Simulation summary

Compound & Symmetry & experiment & Method & Shear modulus [GPa] & Young's modulus [GPa] & Poisson ratio & Density [g/cm³] & Hydrostatic bulk modulus [GPa] & Universal anisotropy index \\
\hline
BaY2S4 & Pnma, #62 & density = 4.1 g/cm³ (CaFe2O4 type, pycnometry) & r²SCAN+rVV10 & 35.3 & 89.9 & 0.27 & 4.13 & 65.1 & 0.10 \\
Mg2WO5 & Cmcm, #63 & Mg2WO5 (monoclinic): density = 5.6 g/cm³ & r²SCAN & 62.7 & 163 & 0.30 & 5.42 & 124 & 1.2 \\